First-principles data

[r²SCAN+rVV10] MnGa2Se4 (I-4), (110) surface (remark: may be polar): surface energy = 0.69 J/m²
[r²SCAN+rVV10] ZnHg2S3 (#9): volume = 23.2 Å³ per atom
[r²SCAN+U] NiGeB2O6 (#148): free path beyond which half of the heat is carried at 300 K by the Boltzmann equation in r2SCAN+U = 57.9 nm, share of the heat-carrying phonons' scattering that is by four-phonon collisions at 300 K by the Boltzmann equation in r2SCAN+U = 3.0 %
[HSE06 hybrid DFT] Zn3Rb2O4 (#15): lattice thermal conductivity along a at 300 K by the Boltzmann equation in HSE06 = 2.02 W/(m K), lattice thermal conductivity along b at 300 K by the Boltzmann equation in HSE06 = 2.06 W/(m K), lattice thermal conductivity along c at 300 K by the Boltzmann equation in HSE06 = 2.98 W/(m K), free path beyond which half of the heat is carried at 300 K by the Boltzmann equation in HSE06 = 27.4 nm, mean lattice thermal conductivity with one isotope of each element at 300 K by the Boltzmann equation in HSE06 = 2.39 W/(m K), share of the heat-carrying phonons' scattering that is by four-phonon collisions at 300 K by the Boltzmann equation in HSE06 = 7.3 %
[r²SCAN, from the Fermi surface] Pd2AgAu (R3m): mean plasma frequency = 5.47 eV
[HSE06 with spin-orbit coupling where it matters, averaged at 300 K, over all directions] α-Na2PtO3 (C2/c): mean hole mass in HSE06 = 2.67 mₑ
[Meep, on r²SCAN] Nb4V2Si5 (Ibam): wire-grid extinction ratio at 365 nm = 34.0 dB, wire-grid transmittance at 365 nm = 65 %
[r²SCAN+U, with HSE06's ε∞] Na2LiMn(CO3)(PO4) (P1): static permittivity = 7.4
[Boltzmann equation in r²SCAN, with Si's mass set to 72.6] CdCu2SiS4 (#31), temperature: 300, mass of: Si, mass: 72.6: share of the lattice thermal conductivity that is tunnelling between modes at 300 K by the Boltzmann equation in r2SCAN, with one element's mass changed = 3.14 %, share of the heat-carrying phonons' scattering that is by four-phonon collisions at 300 K by the Boltzmann equation in r2SCAN, with one element's mass changed = 13.6 %, free path beyond which half of the heat is carried at 300 K by the Boltzmann equation in r2SCAN, with one element's mass changed = 140.2 nm, lattice thermal conductivity along a at 300 K by the Boltzmann equation in r2SCAN, with one element's mass changed = 4.32 W/(m K), lattice thermal conductivity along b at 300 K by the Boltzmann equation in r2SCAN, with one element's mass changed = 3.48 W/(m K), lattice thermal conductivity along c at 300 K by the Boltzmann equation in r2SCAN, with one element's mass changed = 4.55 W/(m K)
[r2SCAN meta-GGA] AlHg2AgS4 (#82): lattice thermal conductivity along a at 300 K by the Boltzmann equation in r2SCAN = 0.48 W/(m K), lattice thermal conductivity along b at 300 K by the Boltzmann equation in r2SCAN = 0.48 W/(m K), lattice thermal conductivity along c at 300 K by the Boltzmann equation in r2SCAN = 0.41 W/(m K), free path beyond which half of the heat is carried at 300 K by the Boltzmann equation in r2SCAN = 8.3 nm, mean lattice thermal conductivity with one isotope of each element at 300 K by the Boltzmann equation in r2SCAN = 0.46 W/(m K), share of the heat-carrying phonons' scattering that is by four-phonon collisions at 300 K by the Boltzmann equation in r2SCAN = 36.8 %
[Meep, on r²SCAN] GaZn3Sc4 (#166): contrast of the mask's dense lines = 91.2 %, mask's difference in best focus between two pitches = 11.2 nm
[r²SCAN+rVV10] VCdO3Cl (#62): net moment = 0.00 μB per atom